Computed values

| compound | space group | case | theory | result |
|---|---|---|---|---|
| ScGe<sub>2</sub> (scandium digermanide) | Cmcm, No. 63 | (150) face | LDA | γ<sub>surf</sub> 1.4 J m-2 |
| Cd5Se4S | P3m1 | - | DD-RSH-CAM with spin-orbit coupling | calculated band gap E<sub>g</sub> 2.0 eV |